{"compound": "tetragonal AcTeSe", "space_group": "P4/nmm", "method": "DFT-r2SCAN", "average volume per atom [Å³ per atom]": 31.4}
{"compound": "tetragonal MoPd₄", "space_group": "I4/m", "method": "r2SCAN, from the Fermi surface", "average plasma frequency ω_p [eV]": 4.11}